Simulation summary

r²SCAN run on a-InGaZnO (In:Ga:Zn = 1:3:6), O atom (bonded to 4 Zn; 3.57 Å from the defect) at an O vacancy (charge 0; the missing O was bonded to 1 Ga and 3 Zn; nearest metals Zn at 1.7 Å, Zn at 1.7 Å, Zn at 1.9 Å, Ga at 2.1 Å and Ga at 3.3 Å) (remark: such values missed their lab check; a learned potential made the glass) finished: ¹⁷O quadrupole coupling C_Q (eQV_zz/h) = -1.39 MHz, asymmetry parameter η of the electric field gradient tensor = 0.77
LAK on r²SCAN geometries run on a-InZnO (In:Zn = 5:1), O atom (bonded to 3 In; 3.22 Å from the defect) at an O vacancy (charge +2; the missing O was bonded to 1 In and 2 Zn; nearest metals Zn at 2.0 Å, Zn at 2.1 Å, In at 2.3 Å, Zn at 3.2 Å and In at 3.6 Å) (remark: such values missed their lab check; a learned potential made the glass) finished: ¹⁷O quadrupole coupling C_Q (eQV_zz/h) = 2.92 MHz
r²SCAN run on a-InGaZnO (In:Ga:Zn = 3:2:1), O atom (bonded to 4 In; 3.08 Å from the defect) at an O vacancy (charge 0; the missing O was bonded to 3 In and 1 Ga; nearest metals In at 1.9 Å, In at 2.1 Å, In at 2.4 Å, Ga at 2.4 Å and Ga at 3.7 Å) (remark: such values missed their lab check; a learned potential made the glass; it may ionize in a larger cell) finished: ¹⁷O quadrupole coupling C_Q (eQV_zz/h) = -1.76 MHz, asymmetry parameter η of the electric field gradient tensor = 0.37
HSE06 on r²SCAN geometries run on a-InGaZnO (In:Ga:Zn = 2:3:1), O atom (neighbours Ga at 1.90 Å (which has 4 O), Zn at 2.03 Å (4 O), In at 2.08 Å (4 O), In at 2.41 Å (5 O); 2.58 Å from the defect) at an O vacancy (charge +2; the missing O was bonded to 4 In; nearest metals In at 2.0 Å, In at 2.3 Å, In at 2.3 Å, In at 2.4 Å and Ga at 3.8 Å) (remark: such values missed their lab check; a learned potential made the glass; includes a lasting rearrangement of the glass) finished: ¹⁷O quadrupole coupling C_Q (eQV_zz/h) = -3.82 MHz, asymmetry parameter η of the electric field gradient tensor = 0.54
HSE06 on r²SCAN geometries run on amorphous In-Ga-Zn oxide (In:Ga:Zn = 5:1:6), O atom (bonded to 4 Zn; 3.46 Å from the defect) at an O vacancy (charge 0; the missing O was bonded to 1 In and 2 Zn; nearest metals In at 1.3 Å, Zn at 1.7 Å, Zn at 2.7 Å, Zn at 2.8 Å and Zn at 3.2 Å) (remark: such values missed their lab check; a learned potential made the glass; includes a lasting rearrangement of the glass) finished: ¹⁷O quadrupole coupling C_Q (eQV_zz/h) = 1.76 MHz
r²SCAN run on a-InGaO (In:Ga = 1:5), O atom (bonded to 1 In and 2 Ga; 3.13 Å from the defect) at interstitial H (charge +1; as a hydroxyl; nearest metals Ga at 2.4 Å, Ga at 2.5 Å, Ga at 2.6 Å, Ga at 2.8 Å and Ga at 3.1 Å) (remark: such values missed their lab check; a learned potential made the glass; includes a lasting rearrangement of the glass) finished: ¹⁷O quadrupole coupling C_Q (eQV_zz/h) = 6.55 MHz, asymmetry parameter η of the electric field gradient tensor = 0.28
LAK on r²SCAN geometries run on a-InGaZnO (In:Ga:Zn = 5:1:3), O atom (neighbours Zn at 1.92 Å (which has 5 O), In at 2.12 Å (5 O), Zn at 2.13 Å (4 O), In at 2.17 Å (6 O); 2.51 Å from the defect) at interstitial H (charge -1; as H on metal; nearest metals Zn at 1.7 Å, In at 1.9 Å, In at 2.7 Å, In at 3.3 Å and Ga at 3.3 Å) (remark: such values missed their lab check; a learned potential made the glass; usually not the lowest form at this charge) finished: ¹⁷O quadrupole coupling C_Q (eQV_zz/h) = 2.40 MHz, asymmetry parameter η of the electric field gradient tensor = 0.32
HSE06 on r²SCAN geometries run on amorphous InGaZnO4 of low density (4.75 g/cm³), O atom (bonded to 1 In and 2 Ga; to 1 In, 2 Ga and 1 Zn without the defect; 3.12 Å from the defect) at an O vacancy (charge +2; the missing O was bonded to 1 In, 1 Ga and 2 Zn; nearest metals Zn at 1.9 Å, Ga at 2.2 Å, In at 2.6 Å, Zn at 2.7 Å and Zn at 3.0 Å) (remark: such values missed their lab check; a learned potential made the glass; includes a lasting rearrangement of the glass; the sign means little, as η is near 1) finished: ¹⁷O quadrupole coupling C_Q (eQV_zz/h) = -3.93 MHz
HSE06 on r²SCAN geometries run on a-GaZnO (Ga:Zn = 2:1), O atom (bonded to 1 Ga and 2 Zn; 3.02 Å from the defect) at an O vacancy (charge +2; the missing O was bonded to 3 Ga and 1 Zn; nearest metals Ga at 2.4 Å, Ga at 2.4 Å, Ga at 2.5 Å, Zn at 2.7 Å and Zn at 3.0 Å) (remark: such values missed their lab check; a learned potential made the glass; includes a lasting rearrangement of the glass) finished: ¹⁷O quadrupole coupling C_Q (eQV_zz/h) = 5.55 MHz
LAK on r²SCAN geometries run on amorphous In2O3, O atom (bonded to 3 In at 2.12 to 2.16 Å), defect-free, quenched sample 6 (remark: such values missed their lab check; a learned potential made the glass) finished: ¹⁷O quadrupole coupling C_Q (eQV_zz/h) = 3.78 MHz
LAK on r²SCAN geometries run on a-InGaO (In:Ga = 2:1), O atom (bonded to 3 In at 2.06 to 2.13 Å), quenched structure 3, no defects (remark: such values missed their lab check; a learned potential made the glass) finished: ¹⁷O quadrupole coupling C_Q (eQV_zz/h) = 4.45 MHz
HSE06 on r²SCAN geometries run on amorphous In-Ga-Zn oxide (In:Ga:Zn = 2:1:2), O atom (bonded to 3 In and 1 Zn; to 2 In and 1 Zn without the defect; 3.62 Å from the defect) at interstitial H (charge -1; as a hydroxyl; nearest metals In at 2.6 Å, In at 2.7 Å, Ga at 2.7 Å, In at 2.8 Å and In at 3.0 Å) (remark: such values missed their lab check; a learned potential made the glass; it may ionize in a larger cell; metals trap two of the electrons, and in HSE06 such forms are almost never as stable as charge +1; includes a lasting rearrangement of the glass) finished: ¹⁷O quadrupole coupling C_Q (eQV_zz/h) = -2.85 MHz
LAK on r²SCAN geometries run on a-InGaZnO (In:Ga:Zn = 1:2:1), O atom (bonded to 1 In, 1 Ga and 1 Zn at 1.81 to 2.48 Å), quenched structure 6, no defects (remark: such values missed their lab check; a learned potential made the glass) finished: ¹⁷O quadrupole coupling C_Q (eQV_zz/h) = -4.15 MHz
r²SCAN run on a-InGaZnO (In:Ga:Zn = 2:1:3), O atom (bonded to 1 In, 1 Ga and 2 Zn; 3.01 Å from the defect) at interstitial H (charge +1; as a hydroxyl; nearest metals In at 2.4 Å, Zn at 2.4 Å, Zn at 2.5 Å, Zn at 2.6 Å and Zn at 2.7 Å) (remark: such values missed their lab check; a learned potential made the glass) finished: ¹⁷O quadrupole coupling C_Q (eQV_zz/h) = 2.33 MHz, asymmetry parameter η of the electric field gradient tensor = 0.05
HSE06 on r²SCAN geometries run on a-GaZnO (Ga:Zn = 1:5), O atom (bonded to 1 Ga and 3 Zn; 3.56 Å from the defect) at an O vacancy holding one H (charge -1; as H on metal; the missing O was bonded to 2 Ga and 1 Zn; nearest metals Ga at 1.4 Å, Ga at 1.6 Å, Zn at 1.7 Å, Zn at 3.2 Å and Zn at 3.3 Å) (remark: such values missed their lab check; a learned potential made the glass; it may ionize in a larger cell; metals trap two of the electrons, and in HSE06 such forms are almost never as stable as charge +1) finished: ¹⁷O quadrupole coupling C_Q (eQV_zz/h) = 4.05 MHz
r²SCAN run on amorphous In-Ga-Zn oxide (In:Ga:Zn = 4:1:1), O atom (bonded to 2 In and 1 Ga; to 3 In and 1 Ga without the defect; 2.90 Å from the defect) at an O vacancy holding two H (charge +2; as one H on metal and a hydroxyl; the missing O was bonded to 3 In; nearest metals In at 2.1 Å, In at 2.1 Å, In at 2.2 Å, In at 3.0 Å and In at 3.5 Å) (remark: such values missed their lab check; a learned potential made the glass; the structure isn't a minimum in HSE06) finished: ¹⁷O quadrupole coupling C_Q (eQV_zz/h) = 3.54 MHz, asymmetry parameter η of the electric field gradient tensor = 0.88
LAK on r²SCAN geometries run on a-InGaZnO (In:Ga:Zn = 1:3:2), O atom (bonded to 2 Ga and 1 Zn; 3.59 Å from the defect) at an O vacancy (charge 0; the missing O was bonded to 1 Ga and 3 Zn; nearest metals Zn at 1.2 Å, Ga at 1.4 Å, Zn at 3.0 Å, Zn at 3.2 Å and Ga at 3.2 Å) (remark: such values missed their lab check; a learned potential made the glass; includes a lasting rearrangement of the glass) finished: ¹⁷O quadrupole coupling C_Q (eQV_zz/h) = 4.86 MHz
LAK on r²SCAN geometries run on amorphous In-Zn oxide (In:Zn = 1:5), O atom (bonded to 1 In and 3 Zn; 2.97 Å from the defect) at an O vacancy holding two H (charge +2; as one H on metal and a hydroxyl; the missing O was bonded to 4 Zn; nearest metals Zn at 1.9 Å, Zn at 2.0 Å, Zn at 2.2 Å, Zn at 2.4 Å and Zn at 2.7 Å) (remark: such values missed their lab check; a learned potential made the glass; the sign means little, as η is near 1) finished: ¹⁷O quadrupole coupling C_Q (eQV_zz/h) = 2.21 MHz
r²SCAN with semicore states run on amorphous In-Ga oxide (In:Ga = 3:1), O atom (bonded to 4 In at 2.14 to 2.27 Å), defect-free, quenched sample 6 (remark: such values missed their lab check; a learned potential made the glass) finished: ¹⁷O quadrupole coupling C_Q (eQV_zz/h) = -1.96 MHz
LAK on r²SCAN geometries run on amorphous Ga-Zn oxide (Ga:Zn = 1:1), O atom (bonded to 2 Ga and 1 Zn; 2.90 Å from the defect) at an O vacancy holding one H (charge +1; as H on metal; the missing O was bonded to 2 Ga and 1 Zn; nearest metals Zn at 1.9 Å, Ga at 2.0 Å, Ga at 3.1 Å, Zn at 3.3 Å and Zn at 3.5 Å) (remark: such values missed their lab check; a learned potential made the glass) finished: ¹⁷O quadrupole coupling C_Q (eQV_zz/h) = 4.97 MHz
LAK on r²SCAN geometries run on a-InGaO (In:Ga = 1:2), O atom (bonded to 3 Ga at 1.85 to 1.95 Å), quenched structure 3, no defects (remark: such values missed their lab check; a learned potential made the glass) finished: ¹⁷O quadrupole coupling C_Q (eQV_zz/h) = 5.61 MHz
r²SCAN with semicore states run on amorphous Ga-Zn oxide (Ga:Zn = 1:2), O atom (bonded to 1 Ga and 3 Zn at 1.90 to 2.12 Å), defect-free, quenched sample 6 (remark: such values missed their lab check; a learned potential made the glass; the sign means little, as η is near 1) finished: ¹⁷O quadrupole coupling C_Q (eQV_zz/h) = -2.77 MHz
HSE06 on r²SCAN geometries run on a-InGaO (In:Ga = 1:1), O atom (bonded to 1 In and 2 Ga; 2.87 Å from the defect) at an O vacancy holding one H (charge -1; as H on metal; the missing O was bonded to 2 In and 1 Ga; nearest metals Ga at 1.9 Å, In at 2.3 Å, In at 2.5 Å, In at 3.6 Å and Ga at 3.7 Å) (remark: such values missed their lab check; a learned potential made the glass; it may ionize in a larger cell; metals trap two of the electrons, and in HSE06 such forms are almost never as stable as charge +1) finished: ¹⁷O quadrupole coupling C_Q (eQV_zz/h) = 6.22 MHz
HSE06 on r²SCAN geometries run on amorphous Ga2O3, O atom (bonded to 3 Ga; 3.44 Å from the defect) at interstitial H (charge -1; as H on metal; nearest metals Ga at 1.5 Å, Ga at 2.5 Å, Ga at 2.8 Å, Ga at 3.0 Å and Ga at 3.2 Å) (remark: such values missed their lab check; a learned potential made the glass; usually not the lowest form at this charge; includes a lasting rearrangement of the glass) finished: ¹⁷O quadrupole coupling C_Q (eQV_zz/h) = 5.64 MHz
LAK on r²SCAN geometries run on a-InGaZnO (In:Ga:Zn = 1:4:1), O atom (bonded to 3 Ga at 1.80 to 1.93 Å), quenched structure 7, no defects (remark: such values missed their lab check; a learned potential made the glass) finished: ¹⁷O quadrupole coupling C_Q (eQV_zz/h) = 5.00 MHz
r²SCAN run on amorphous In-Zn oxide (In:Zn = 1:3), O atom (bonded to 2 In and 3 Zn; to 2 In and 2 Zn without the defect; 2.80 Å from the defect) at interstitial H (charge -1; as a hydroxyl; nearest metals In at 2.4 Å, In at 2.5 Å, Zn at 2.6 Å, Zn at 2.8 Å and In at 3.0 Å) (remark: such values missed their lab check; a learned potential made the glass; it may ionize in a larger cell; metals trap two of the electrons, and in HSE06 such forms are almost never as stable as charge +1) finished: ¹⁷O quadrupole coupling C_Q (eQV_zz/h) = 2.83 MHz, asymmetry parameter η of the electric field gradient tensor = 0.81
LAK on r²SCAN geometries run on amorphous In-Zn oxide (In:Zn = 1:2), O atom (bonded to 1 In and 3 Zn; to 2 In and 2 Zn without the defect; 2.90 Å from the defect) at interstitial H (charge -1; as a hydroxyl; nearest metals Zn at 2.2 Å, Zn at 2.2 Å, Zn at 2.6 Å, In at 2.7 Å and In at 2.9 Å) (remark: such values missed their lab check; a learned potential made the glass; it may ionize in a larger cell; metals trap two of the electrons, and in HSE06 such forms are almost never as stable as charge +1) finished: ¹⁷O quadrupole coupling C_Q (eQV_zz/h) = 1.54 MHz
HSE06 on r²SCAN geometries run on a-GaZnO (Ga:Zn = 5:1), O atom (bonded to 3 Ga; 2.68 Å from the defect) at an O vacancy with one H 3.9 Å away (charge +1; as H on metal; the missing O was bonded to 3 Ga; the metals nearest to the vacant site are Ga at 1.8 Å, Ga at 2.1 Å, Ga at 2.4 Å, Ga at 2.9 Å and Ga at 3.2 Å) (remark: such values missed their lab check; a learned potential made the glass) finished: ¹⁷O quadrupole coupling C_Q (eQV_zz/h) = 5.63 MHz
LAK on r²SCAN geometries run on a-InZnO (In:Zn = 1:1), O atom (bonded to 2 In and 2 Zn; 3.14 Å from the defect) at an O vacancy (charge 0; the missing O was bonded to 2 In and 2 Zn; nearest metals Zn at 1.7 Å, In at 1.8 Å, In at 2.1 Å, Zn at 2.3 Å and Zn at 3.0 Å) (remark: such values missed their lab check; a learned potential made the glass) finished: ¹⁷O quadrupole coupling C_Q (eQV_zz/h) = 1.67 MHz
HSE06 on r²SCAN geometries run on a-InGaZnO (In:Ga:Zn = 3:1:2), O atom (bonded to 2 In and 1 Zn; 3.45 Å from the defect) at an O vacancy (charge +2; the missing O was bonded to 2 In, 1 Ga and 1 Zn; nearest metals In at 2.0 Å, Ga at 2.1 Å, In at 2.6 Å, Zn at 2.8 Å and Zn at 3.2 Å) (remark: such values missed their lab check; a learned potential made the glass; includes a lasting rearrangement of the glass) finished: ¹⁷O quadrupole coupling C_Q (eQV_zz/h) = 5.43 MHz
HSE06 on r²SCAN geometries run on a-InZnO (In:Zn = 2:1), O atom (bonded to 3 In and 1 Zn; 3.03 Å from the defect) at an O vacancy holding one H (charge +1; as H on metal; the missing O was bonded to 3 In and 1 Zn; nearest metals In at 2.3 Å, In at 2.4 Å, In at 2.4 Å, Zn at 2.7 Å and In at 2.9 Å) (remark: such values missed their lab check; a learned potential made the glass; the structure isn't a minimum in HSE06; includes a lasting rearrangement of the glass) finished: ¹⁷O quadrupole coupling C_Q (eQV_zz/h) = 1.65 MHz
HSE06 on r²SCAN geometries run on a-InGaZnO (In:Ga:Zn = 2:1:1), O atom (bonded to 1 Ga and 2 Zn; 3.10 Å from the defect) at an O vacancy with one H 2.3 Å away (charge -1; as H on metal; the missing O was bonded to 1 In, 1 Ga and 1 Zn; the metals nearest to the vacant site are Ga at 1.6 Å, In at 1.8 Å, Zn at 2.6 Å, Zn at 2.9 Å and Ga at 3.4 Å) (remark: such values missed their lab check; a learned potential made the glass; metals trap two of the electrons, and in HSE06 such forms are almost never as stable as charge +1) finished: ¹⁷O quadrupole coupling C_Q (eQV_zz/h) = 4.34 MHz